DFT results

When the ligand transfer F* + Hacac → acac* + HF, which hands acac to a top Si atom (originally bonded to 3 O and 1 F) on F-covered α-cristobalite SiO2(101), 4.9 F per nm² (surface unit cell of 1.63 nm²) is calculated with r2SCAN+rVV10 (remark: not checked against measurements), the adsorption energy of the unreacted molecule (negative = exothermic) is -0.56 eV, the energy of the adsorbed products relative to the separated reactants, before desorption is 0.33 eV and the energy change of reaction at infinite separation of reactants and products, using the lowest-energy form of the surface found is 0.46 eV.
We ran HSE06-D3(BJ)//r2SCAN+rVV10 on the reaction SiH4(g) + Cl* → H* + SiH3Cl(g) (exchange with a surface group; the two bonds swap partners) at a surface Si atom on Si(110) surface with Cl termination (surface cell area 1.25 nm²) (remark: not checked against measurements; includes the strain of a crowded layer) and found that its precursor-state adsorption energy before reaction (negative = bound) is -0.21 eV, its ΔE_rxn from the separated reactants to the separated products is -0.41 eV, its E(adsorbed products) − E(separated reactants), before desorption is -0.72 eV and its E_des of the gaseous product is 0.31 eV.